Simulation summary

clean InP(110) surface, reaction Zn(C2H5)2(g) → ZnC2H5* + C2H5* (dissociative adsorption; ZnC2H5 goes to the P atom and C2H5 to the In atom) at two top atoms that face each other across a trough (bare In and bare P), lateral cell size 1.47 nm² by r²SCAN+rVV10 (remark: charges from the smooth valence density) => net Bader charge on the gas-derived atoms at the transition state 0.02 e, Σq_Bader over the gas-derived atoms, products adsorbed 0.02 e